[HSE] oxygen vacancy in W(110)/a-Al2O3/W(110) stack, interface 1, a-Al2O3 side, 5.8 Å from the electrode's surface plane, site bonded to 4 Al, 8.8×10¹³ /cm² (remark: one site in one model; not checked against measurements): E_f(EF,electrode) relative to molecular O2 = 6.50 eV, energy change on transferring O from this site to an interstitial site within the gate metal (negative if favorable) = 7.21 eV
[HSE] silicon on hafnium's site in a stack of monoclinic HfO2(010) sandwiched between TiN(001) electrodes with 7.5 more oxygen atoms per nm², N = 9.4×10¹³ cm⁻², m-HfO2 site coordinated to 7 O, 3.4 Å from the electrode's outermost plane at interface 1 (remark: one site in one model; the defect moves or rebonds away from this site; includes a wider rearrangement of the stack; a hybrid's energy for a metal is a doubtful reference; not checked against measurements): formation energy with the Fermi level aligned to that of the electrode, using Si and hcp Hf as reference states = 3.56 eV
[r²SCAN] V_O in a Ti3AlC(001)/m-HfO2(001)/Ti3AlC(001) stack, N = 7.5×10¹³ cm⁻², m-HfO2 site coordinated to 3 Hf, 4.9 Å from the electrode's outermost plane at interface 1 (remark: one site in one model; not checked against measurements): E_f(EF,electrode) relative to molecular O2 = 6.76 eV, energy change on transferring O from this site to an interstitial site within the gate metal (negative if favorable) = 2.59 eV, O scavenging energy with this site's O substituting at an already empty C site in the electrode (negative = energy gain) = 1.13 eV, segregation energy of this site's O to the nearer interface (negative = segregation favored) = 1.17 eV
[LAK] La on Hf's site in a stack of orthorhombic Hf0.5Zr0.5O2 between TiN(111) electrodes with 5.6 more O per nm², 7.7 Å from the electrode's outer plane at interface 1, in the orthorhombic Hf0.5Zr0.5O2, at a site bonded to 7 O, 6.3×10¹³ per cm² (remark: one site in one model; not checked against measurements): energy of formation with respect to double hexagonal close-packed lanthanum and hexagonal close-packed hafnium, with the Fermi level set by the electrode = 0.59 eV
[LAK] H replacing O in the Pt(111)/m-HfO2(010)/Pt(111) MIM stack, interface 1, 1.7 Å from the electrode's outermost plane, site bonded to 2 Hf and 1 Pt, 9.4×10¹³ /cm² (remark: one site in one model; run without spin; not checked against measurements): formation energy with EF at the electrode Fermi level, relative to H2 and O2 molecules = 2.23 eV
[GGA-PBEsol] Y substituting for Al in a stack of amorphous Al2O3 sandwiched between Mo(110) electrodes, with 6.2 nm⁻² of excess O, z = 2.4 Å from the electrode's outer plane, interface 1, 5 O coordination, 8.9×10¹³ cm⁻² (remark: one site in one model; not checked against measurements): formation energy at the electrode's Fermi level (against hcp Y and fcc Al) = -0.85 eV
[LAK] Al on Mo's site in a stack of monoclinic HfO2(010) between Mo(110) electrodes with 5.6 more O per nm², in the electrode's outer plane at interface 1, at a site bonded to 9 Mo + 2 O, 9.4×10¹³ per cm² (remark: one site in one model; not checked against measurements): formation energy at the electrode's Fermi level (against fcc Al and bcc Mo) = -1.12 eV
[LAK] W vacancy in a stack of monoclinic HfO2(010) between W(110) electrodes, interface 1, electrode-side interfacial plane, coordination 2 O + 8 W, 9.4×10^13 cm^-2 (remark: one site in one model; far spins add noise; not checked against measurements): formation energy at the electrode's Fermi level (against bcc W) = 0.38 eV
[HSE] H_O in the TaN(001)/a-HfO2/TaN(001) stack, interface 1, 1.7 Å from the electrode's outermost plane, site bonded to 3 Hf and 1 Ta, 8.0×10¹³ /cm² (remark: one site in one model; not checked against measurements): formation energy with EF at the electrode Fermi level, relative to H2 and O2 molecules = 5.38 eV
[GGA-PBEsol] B interstitial in a monoclinic ZrO2(010) stack sandwiched between TiN(001) electrodes, with 5.5 more O atoms per nm², distance to the outermost electrode plane 1.2 Å, interface 1, sheet density 9.2×10¹³ cm⁻² (remark: one site in one model; includes a wider rearrangement of the stack; not checked against measurements): formation energy at the electrode's Fermi level (against α-rhombohedral B) = -1.77 eV
[r²SCAN] Al on N's site in a stack of amorphous HfO2 and amorphous SiO2 between TiN(001) electrodes with 1.7 more O per nm², 2.3 Å from the electrode's outer plane at interface 1 (with the amorphous HfO2), at a site bonded to 5 Ti, 8.6×10¹³ per cm² (remark: one site in one model; the defect moves or rebonds away from this site; includes another atom's leaving its site; includes a wider rearrangement of the stack; not checked against measurements): formation energy at the electrode's Fermi level (against fcc Al and N2 molecules) = 3.78 eV
[LAK] N on O's site in a stack of amorphous SiO2 between Pt(111) electrodes, 1.3 Å from the electrode's outer plane at interface 1, at a site bonded to 2 Pt + 1 Si, 9.9×10¹³ per cm² (remark: one site in one model; run without spin; not checked against measurements): formation energy with EF at the electrode Fermi level, relative to N2 and O2 molecules = 1.99 eV
[r²SCAN] La_Si in an amorphous-SiO2 stack between TiN(001) electrodes carrying 1.7×10¹⁴ additional O per cm², interface 1, 2.9 Å from the electrode's outermost plane, site bonded to 1 N and 3 O, 8.6×10¹³ /cm² (remark: one site in one model; the defect moves or rebonds away from this site; not checked against measurements): formation energy at the electrode's Fermi level (against double hcp La and Si) = -2.05 eV
[HSE] N vacancy in a TaN(001)/amorphous Al2O3/TaN(001) stack with 4.8 more O per nm², N = 8.0×10¹³ cm⁻², inside the electrode at 4.4 Å from interface 1, first shell of 6 Ta (remark: one site in one model; not checked against measurements): E_f(EF,electrode) relative to molecular N2 = -0.08 eV
[r²SCAN] W vacancy in a stack of orthorhombic Hf0.5Zr0.5O2 between W(001) electrodes, interface 1, electrode-side interfacial plane, coordination 2 Hf + 8 W, 7.5×10^13 cm^-2 (remark: one site in one model; the defect moves or rebonds away from this site; not checked against measurements): formation energy at the electrode's Fermi level (against bcc W) = 0.78 eV
[r²SCAN] oxygen vacancy in Pt(111)/a-ZrO2/Pt(111) stack, interface 1, 2.1 Å from the electrode's outermost plane, site bonded to 1 Pt and 3 Zr, 9.9×10¹³ /cm² (remark: one site in one model; includes a wider rearrangement of the stack; not checked against measurements): E_f(EF,electrode) relative to molecular O2 = 2.01 eV, energy change on transferring O from this site to an interstitial site within the gate metal (negative if favorable) = 2.92 eV, segregation energy of this site's O to the nearer interface (negative = segregation favored) = 0.49 eV